Computed values

- the reaction Rh(C2H5)(CO)2* + H* → Rh(CO)2* + C2H6* on Rh(111): rev-vdW-DF2 length of the breaking Rh-C bond in the transition state 2.27 Å, C···H distance in the TS geometry (bond making) 1.53 Å, ν‡ (magnitude of the imaginary frequency, fixed slab) 922 cm^-1, net charge on the adsorbate at the saddle point (Bader partitioning) -0.06 e, zero-point energy correction to the forward activation energy -0.02 eV
- reaction Rh(CH2CHCH)* → Rh* + CH2CHCH* on Si-terminated MnP-type RhSi(011) (axes b < a < c): rev-vdW-DF2 (remark: DFT didn't follow the whole path) length of the breaking Rh-C bond in the transition state 3.02 Å, ν‡ (magnitude of the imaginary frequency, fixed slab) 68 cm^-1, net charge on the adsorbate at the saddle point (Bader partitioning) -1.78 e, zero-point energy correction to the forward activation energy -0.03 eV
- the reaction Rh(CH2CHCH2)2* + H* → Rh(CH2CHCH2)* + CH3CHCH2* on Al/Rh-terminated RhAl(110): rev-vdW-DF2 length of the breaking Rh-C bond in the transition state 2.29 Å, C···H distance in the TS geometry (bond making) 1.47 Å, ν‡ (magnitude of the imaginary frequency, fixed slab) 684 cm^-1, net charge on the adsorbate at the saddle point (Bader partitioning) -0.75 e, zero-point energy correction to the forward activation energy 0.04 eV